First-principles data

DFT (r2SCAN) predicts that Ba(N3)Cl (P2_1/m) has a bulk modulus B of 39 GPa.
DFT (r2SCAN) predicts that V3CAs (Cmcm) has a bulk modulus B of 201 GPa.
DFT (r2SCAN) gives Zr3AlO (Cmcm) a bulk modulus B of 147 GPa.
r²SCAN+U+rVV10 gives Ba2CuO2I (P2_1/m) a bulk modulus B of 33 GPa.